## Sr2CoWO6 (space group I4/m), (100) surface, 8.3 Å film
PBEsol+DMFT results
remark: not the ground state
maximum PM-phase persistent d-shell moment: 2.897 Bohr magnetons
max. d-shell μ_inst: 2.925 Bohr magnetons

## L12 TaRh3, Mn_{Ta}, on 1 of 8 sublattice sites
r²SCAN results
average DOS within approximately ±0.4 eV of the Fermi level: 0.654 states/eV per atom
electron spin polarization in an energy window around EF: 7.35 %
M_tot per cell: 4 Bohr magnetons
maximum spin magnetic moment on a single atom: 4.090 Bohr magnetons

## Ti2RuAl3 (space group P63/mmc), V_{Ti}⁰, 36 atoms/cell
r²SCAN results
average outward movement of the atoms coordinating the defect site: 0.054 Å
largest atomic shift in the host crystal: 0.303 Å

## Rh3BSn (space group I4/mcm), Ga substituting for Sn, 1 in 6
rMS-RPBEl results
remark: doubtful: it includes the strain energy of another functional's geometry
substitution energy: 0.01 eV

## corundum-type Ti2O3 (space group R-3c)
r²SCAN results
average DOS within approximately ±0.4 eV of the Fermi level: 0.532 states/eV per atom

## ordered Sn0.5Ge0.5Te (space group Cm), V_{Te}⁰ (site 6 of 8), 48-atom simulation cell, with respect to the elemental phases
rev-vdW-DF2 results
remark: doubtful: it includes the strain energy of another functional's geometry
E_form: 2.47 eV

## (10-11) Mo2Al surface (space group P-3m1), slab thickness = 11.0 Å
LDA results
average DOS within approximately ±0.2 eV of the Fermi level: 0.618 states/eV per atom

## (001) TiMoSi4 surface (space group C2/m), slab thickness = 14.1 Å
r2SCAN+SOC results
average DOS within approximately ±0.2 eV of the Fermi level: 0.498 states/eV per atom

## Mg3Y4Sn (space group R-3m), Pb substituting for Mg (next to 3 Mg, 3 Sn and 8 Y), 1 in 12
GGA-PBEsol results
substitution energy: -1.07 eV

## Ti4AlGeC2 (space group P-6m2), Si_{Ge}, on 1 of 4 sublattice sites
r²SCAN results
substitution energy: 0.15 eV

## InGaN2 (space group Pmc21), (010) surface, 11.6 Å film
LDA results
VBM depth below vacuum: 5.04 eV

## Ca2Pt2Pd2P3 (space group I-4m2), Ca_{Pt}⁰, 36-atom simulation cell, with respect to the elemental phases
rev-vdW-DF2 results
remark: doubtful: it includes the strain energy of another functional's geometry
E_form: 0.89 eV